Simulation summary

r²SCAN+rVV10 gives NaNbO3 (sodium metaniobate) (space group R3c, No. 161) a ΔHf of -2.78 eV per atom. When NaNbO3 (Pbcm) is measured, the formation enthalpy is -2.7277 eV/atom (298 K).
r²SCAN predicts that intermetallic TaIr (space group Pmma, No. 51) has a width of the photon-energy range with indefinite permittivity of 0.00 eV, a metric chroma (C*) of 1, a L* colour parameter of 77, a CIELAB a* of 0.00, a CIE 1976 colour parameter b* of 0.00 and a smallest principal plasma frequency ħω_p of 4.47 eV.
HSE predicts that Ba2SrSc2O6 (space group I4/mmm) has a computed smallest valence-to-conduction band separation at the same k-point of 4.03 eV.
HSE predicts that MgGa2O4 (magnesium gallium oxide) (space group R-3m, No. 166) has a total magnetic moment per atom of 0.00 Bohr magnetons per atom.
r²SCAN predicts that sodium bismuth tin telluride (NaBiSn2Te4) (space group R-3m, No. 166) has an electronic part of the relative permittivity (εel) of 21.99.
an optimally tuned hybrid (PBE-based) predicts that BeGeN2 (space group Pmc21, No. 26) has a tuned short-range exact-exchange mixing parameter of 25.2 % and a mean-square spread of the Wannier orbital chosen for optimal tuning of 1.33 Å².
a symmetry test for piezoelectricity predicts that sodium zinc phosphide (NaZnP) (space group P63/mmc, No. 194) has a highest piezoelectric charge constant in shear of 0.0 pC/N.
PBEsol, fully quasi-harmonic gives InSnP (space group P3m1) a mean linear thermal expansion coefficient at 300 K (full QHA, PBEsol) of 5.3 ppm/°C.